{"compound": "4H-SiC", "space_group": "P63mc", "system": "Ge on C's site, 4H polytype, hexagonal (h) C site, charge +1, 1 unpaired electron", "method": "r2SCAN", "remark": "rough, as its electronic state depends on the k-points", "on-site IFC of Ge (softest axis) [eV/Å²]": 18.7, "on-site force constant of Ge along the intermediate principal axis [eV/Å²]": 23.9, "on-site spring constant k_max of germanium in the direction of greatest stiffness [eV/Å²]": 26.5}
{"compound": "diamond (C)", "system": "Ge on a lattice site (Ge_C), charge-neutral", "method": "HSE06", "on-site IFC of Ge (isotropic) [eV/Å²]": 55.0}
{"compound": "sapphire (Al2O3)", "system": "Ge atom occupying an Al lattice site (Ge_Al), q = -3, Ge displaced from the lattice site after relaxation", "method": "HSE06", "on-site IFC of Ge (softest axis) [eV/Å²]": 16.7, "on-site force constant of Ge along the intermediate principal axis [eV/Å²]": 16.7, "on-site spring constant k_max of germanium in the direction of greatest stiffness [eV/Å²]": 19.9}
{"compound": "wurtzite GaN", "space_group": "No. 186", "system": "Ge atom occupying a Ga lattice site (Ge_Ga), charge state +1", "method": "HSE06", "on-site IFC of Ge (softest axis) [eV/Å²]": 27.2, "on-site force constant of Ge along the intermediate principal axis [eV/Å²]": 28.6, "on-site spring constant k_max of germanium in the direction of greatest stiffness [eV/Å²]": 28.6}
{"compound": "cubic BAs", "space_group": "F-43m", "system": "Ge on B's site, charge +1", "method": "PBEsol", "remark": "from a small supercell, whose images affect the defect strongly", "on-site IFC of Ge (isotropic) [eV/Å²]": 18.6}
{"compound": "diamond-cubic Ge", "space_group": "Fd-3m", "method": "PBEsol", "remark": "the host's gap nearly or wholly closes in this functional", "on-site IFC of Ge (isotropic) [eV/Å²]": 10.9}
{"compound": "ZB GaAs", "system": "Ge atom occupying a Ga lattice site (Ge_Ga), charge state +1", "method": "PBEsol", "on-site IFC of Ge (isotropic) [eV/Å²]": 10.8}
{"compound": "wurtzite InN", "space_group": "P63mc", "system": "Ge on In's site, charge +1", "method": "r2SCAN", "on-site IFC of Ge (softest axis) [eV/Å²]": 22.0, "on-site force constant of Ge along the intermediate principal axis [eV/Å²]": 22.1, "on-site spring constant k_max of germanium in the direction of greatest stiffness [eV/Å²]": 22.1}
{"compound": "β-Si3N4", "system": "Ge atom occupying a Si lattice site (Ge_Si), relaxed off-site Ge, interstitial–vacancy-like configuration, defect charge -2", "method": "HSE06", "remark": "its small supercell probably lowers the symmetry", "on-site IFC of Ge (softest axis) [eV/Å²]": 13.1, "on-site force constant of Ge along the intermediate principal axis [eV/Å²]": 13.5, "on-site spring constant k_max of germanium in the direction of greatest stiffness [eV/Å²]": 23.3}
{"compound": "zincblende GaSb", "system": "Ge atom occupying a Sb lattice site (Ge_Sb), charge state -1", "method": "HSE06", "on-site IFC of Ge (isotropic) [eV/Å²]": 10.8}
{"compound": "AlSb", "space_group": "F-43m", "system": "Ge on Al's site, charge +1", "method": "r2SCAN", "on-site IFC of Ge (isotropic) [eV/Å²]": 9.1}
{"compound": "wurtzite ZnO", "space_group": "No. 186", "system": "Ge atom occupying a Zn lattice site (Ge_Zn), charge state +2", "method": "PBEsol", "on-site IFC of Ge (softest axis) [eV/Å²]": 29.8, "on-site force constant of Ge along the intermediate principal axis [eV/Å²]": 31.4, "on-site spring constant k_max of germanium in the direction of greatest stiffness [eV/Å²]": 31.4}
{"compound": "cubic BP", "system": "Ge atom occupying a B lattice site (Ge_B), charge state +1", "method": "HSE06", "remark": "from a small supercell, whose images affect the defect strongly", "on-site IFC of Ge (isotropic) [eV/Å²]": 23.8}
{"compound": "rutile GeO2", "space_group": "P42/mnm", "method": "HSE06", "on-site IFC of Ge (softest axis) [eV/Å²]": 23.2, "on-site force constant of Ge along the intermediate principal axis [eV/Å²]": 25.6, "on-site spring constant k_max of germanium in the direction of greatest stiffness [eV/Å²]": 39.7}
{"compound": "rocksalt MgO", "system": "Ge atom occupying a Mg lattice site (Ge_Mg), charge state +2", "method": "HSE06", "on-site IFC of Ge (isotropic) [eV/Å²]": 27.5}